Computed values

r2SCANh, of the electrons alone, at long wavelengths gives Ga2Al4O9 in P-3c1 an optical birefringence of 0.015 and an optical refractive index of 1.805.
HSEsol, of the electrons alone, at long wavelengths gives PbLa₂Br₂ in No. 164 an optical birefringence of 1.545 and an optical refractive index of 3.331.
HSEsol, of the electrons alone, at long wavelengths predicts that CuPt-ordered InGaAs2 in R3m has an optical birefringence of 0.028 and an optical refractive index of 3.431.
r2SCAN, of the electrons alone, at long wavelengths predicts that La₂MgTiO₆ in No. 14 has an optical birefringence of 0.033 and an optical refractive index of 2.193.
HSE06, of the electrons alone, at long wavelengths gives wolframite-type ScTaO₄ in No. 13 an optical birefringence of 0.089 and an optical refractive index of 2.078.
HSE06, of the electrons alone, at long wavelengths gives Ag2BeSiSe4 in I-4 an optical birefringence of 0.074 and an optical refractive index of 2.534.
r2SCAN, of the electrons alone, at long wavelengths predicts that CuZn₂AlTe₄ in No. 121 has an optical birefringence of 0.005 and an optical refractive index of 2.868.
r2SCANh, of the electrons alone, at long wavelengths predicts that ZnSc2O4 in Fd-3m has an optical birefringence of 0.000 and an optical refractive index of 1.981.
HSE06, on the structure from r2SCAN+U, of the electrons alone, at long wavelengths gives Mg₂MnNb₂O₈ in No. 15 an optical birefringence of 0.074 and an optical refractive index of 2.022.
HSEsol, of the electrons alone, at long wavelengths gives InAlTe₃ in No. 9 an optical birefringence of 0.116 and an optical refractive index of 2.824.
r2SCANh, of the electrons alone, at long wavelengths predicts that Sr2Ti3O8 in C2/m has an optical birefringence of 0.266 and an optical refractive index of 2.031.
r2SCAN, of the electrons alone, at long wavelengths predicts that triclinic Sr₂V₂O₇ has an optical birefringence of 0.051 and an optical refractive index of 1.850.